Sc₂Ta₃Ge₄ [P2₁/c]
functional: DFT (r2SCAN)
main component V_zz of the EFG tensor at Sc: 1.28 ×10²¹ V/m²
electric field gradient asymmetry η at the scandium nucleus: 0.73
Sc quadrupolar coupling magnitude: 6.81 MHz
max. NQR freq. (Sc): 1.38 MHz

Mn₂Fe₅SiB₂ [P4/mbm]
functional: DFT (r2SCAN)
ΔH_f: -0.16 eV/atom

Mg2Zn5 [Ibam]
functional: DFT (r2SCAN)
crystal density: 5.51 g cm⁻³

Y₂ScPt₂ [P4/mbm]
functional: DFT (r2SCAN)
DOS at E_F: 0.57 per eV per atom

LaZnBiO [P4/nmm]
functional: DFT (r2SCAN)
average QTAIM charge of La: 1.98 e
average QTAIM charge of Zn: 0.31 e
average QTAIM charge of Bi: -0.93 e
average QTAIM charge of O: -1.37 e

K₃MnRe₂O₉ [P3̄m1]
functional: r2SCAN+U
reflectance at a wavelength of 450 nm: 25 %
reflectance at a wavelength of 550 nm: 17 %
reflectance at a wavelength of 633 nm: 14 %
reflectance at a wavelength of 650 nm: 13 %

C6H16Cl2N2O3 [P21]
functional: hybrid DFT (HSE06)
calculated min. direct gap: 6.99 eV
bandgap calculated with spin–orbit coupling (SOC): 6.90 eV

HfZrGe [P6̄2m]
functional: DFT (r2SCAN)
G-modulus: 82.4 GPa
elastic modulus: 205 GPa
ν: 0.25
crystal density: 9.55 g cm⁻³
bulk modulus (K): 134 GPa
A_U: 0.20